Simulation summary

PBE+D3(BJ) predicts that an atomically thin sheet of TaSTe (bilayer, parallel stacking, S over S) (remark: doubtful) has an E_vac − EF of 4.19 eV. PBE gives Li₂CuAgF₄ (P3̄m1) (2/2 superlattice) a computed band-gap energy of 0.00 eV. LDA+SOC predicts that an atomically thin sheet of ordered GaTe₀.₅Se₀.₅ (bilayer, parallel stacking, Te over Ga) (remark: doubtful) has an EA of 4.84 eV. PBE+D3(BJ) predicts that an atomically thin sheet of molybdenum(IV) telluride (double layer, interlayer rotation 180°, Te at the Mo top site) has a computed lowest direct band-gap energy E_dir of 1.147 eV. SCAN gives CdHgZn₂S₂Se₂ (P3m1) (2/2 superlattice) (remark: doubtful: it includes the strain energy of another functional's geometry) an enthalpy of formation of -0.63 eV atom⁻¹. rVV10 predicts that an atomically thin sheet of gallium monoselenide (bilayer, 180° twist, Se above a hollow site) has an EA of 4.25 eV. PBEsol predicts that TiAl (P4/mmm) (3 + 3 superlattice) has an atomic volume of 16.3 Å^3/atom. r2SCAN gives CsKAl₂F₈ (P4̄m2) (2/2 superlattice) a computed band-gap energy of 7.52 eV. r2SCAN gives TaNbW₂Ge₂Si₆ (Pm) (1/1 superlattice) a volumetric mass density of 9.200 g/cm3, a mean distance to the closest neighbouring atom of 2.639 Å, a unit-cell edge length a of 6.556 Å, a unit-cell edge length b of 3.266 Å, a c-axis lattice parameter of 8.684 Å and a β (conventional cell) of 112.0 °. r2SCAN predicts that PdPtNi₂Ge₄ (Pm) (2/2 superlattice) has a computed band-gap energy of 0.00 eV. SCAN gives A15 Nb₃Au a DOS near EF (about ±0.4 eV) of 1.153 states/eV per atom. r2SCAN+rVV10 predicts that an atomically thin sheet of Sc₂SeTe₂ has a computed lowest direct band-gap energy E_dir of 1.368 eV.